## GaAlBAs$_{3}$ (P3m1)
SevenNet-0 (machine-learned potential) results
formation energy: -0.12 eV/atom

## Ge$_{2}$SeTe (R3m), uniaxially strained by +3% along [1$\bar{1}$00]
r2SCAN0 results
calculated band gap: 1.07 eV

## Ti$_{2}$Nb$_{2}$SeS (Imma)
vdW-DF-cx results
remark: doubtful: it includes the strain energy of another functional's geometry
formation energy: -0.90 eV/atom

## Hf2MoAu (P4/mmm)
DFT-PBEsol results
elastic constant C13: 126.7 GPa
elastic constant C33: 211.9 GPa
elastic constant C44: 59.66 GPa
Poisson's ratio (Hill average): 0.349
longitudinal speed of sound in a polycrystal: 4.025 km/s
transverse speed of sound in a polycrystal: 1.939 km/s